First-principles data

Ba₃ZrHf₂O₉ (space group No. 123) was studied in LDA, where its polycrystalline shear modulus in the Voigt-Reuss-Hill approximation equals 110.6 GPa, its VRH-averaged elastic modulus E equals 276.2 GPa, its elastic tensor component C11 equals 371.3 GPa, its elastic tensor component C12 equals 88.70 GPa and its elastic tensor component C13 equals 88.77 GPa.
BAl₃P₂As₂ (space group No. 25) was studied in SevenNet-l3i5 (machine-learned potential), where its polycrystalline shear modulus in the Voigt-Reuss-Hill approximation equals 42.42 GPa, its VRH-averaged elastic modulus E equals 107.3 GPa, its Voigt-Reuss-Hill Poisson ratio ν_VRH equals 0.265, its empirical Vickers hardness estimate equals 6.406 GPa, its longitudinal wave speed c_L in a polycrystal equals 6.372 km s⁻¹ and its v_t (polycrystal) equals 3.606 km s⁻¹.
Within RPBE+D3, S (space group No. 152) (remark: doubtful: it relaxed to a cell whose proportions differ from the given one's by over 8%) is found to have a polycrystalline shear modulus in the Voigt-Reuss-Hill approximation of 7.93 GPa, a VRH-averaged elastic modulus E of 19.82 GPa, an elastic tensor component C11 of 11.62 GPa, an elastic tensor component C12 of 3.57 GPa and an elastic tensor component C13 of 6.73 GPa. Measurements on S (Fddd) find a Young's modulus of 19.5 GPa. Measurements on S (orthorhombic, Fddd) find a shear modulus of 5.3 GPa (single crystal, 298 K, isotropic aggregate value).
K2TaSbO6 (space group Fm-3m) was studied in SevenNet-l3i5 (machine-learned potential), where its polycrystalline shear modulus in the Voigt-Reuss-Hill approximation equals 112.1 GPa, its VRH-averaged elastic modulus E equals 277.6 GPa, its Voigt-Reuss-Hill Poisson ratio ν_VRH equals 0.238, its longitudinal wave speed c_L in a polycrystal equals 7.309 km s⁻¹, its v_t (polycrystal) equals 4.286 km s⁻¹ and its Debye temperature (elastic) equals 602.0 K.
Sn₂GeSi₅ (space group No. 35) was studied in GFN1-xTB (tight binding), where its polycrystalline shear modulus in the Voigt-Reuss-Hill approximation equals 32.23 GPa and its VRH-averaged elastic modulus E equals 83.92 GPa.
Within PBEsol, RbCdSb (space group No. 129) is found to have a polycrystalline shear modulus in the Voigt-Reuss-Hill approximation of 12.17 GPa, a VRH-averaged elastic modulus E of 30.99 GPa, an elastic tensor component C11 of 48.48 GPa, an elastic tensor component C12 of 11.78 GPa, an elastic tensor component C13 of 13.92 GPa and an elastic tensor component C33 of 31.78 GPa.
Within MACE-MPA-0 (machine-learned potential), Sr₂ZrHfO₆ (space group No. 25) is found to have a polycrystalline shear modulus in the Voigt-Reuss-Hill approximation of 60.00 GPa, a VRH-averaged elastic modulus E of 157.8 GPa, a Voigt-Reuss-Hill Poisson ratio ν_VRH of 0.315, a longitudinal wave speed c_L in a polycrystal of 5.997 km s⁻¹, a v_t (polycrystal) of 3.119 km s⁻¹ and a Debye temperature (elastic) of 425.5 K.
Within MACE-MPA-0 (machine-learned potential), NaW₂S₄ (space group No. 10) is found to have a polycrystalline shear modulus in the Voigt-Reuss-Hill approximation of 31.77 GPa, a VRH-averaged elastic modulus E of 75.61 GPa, a Voigt-Reuss-Hill Poisson ratio ν_VRH of 0.190, a longitudinal wave speed c_L in a polycrystal of 3.587 km s⁻¹, a v_t (polycrystal) of 2.219 km s⁻¹ and a Debye temperature (elastic) of 272.6 K.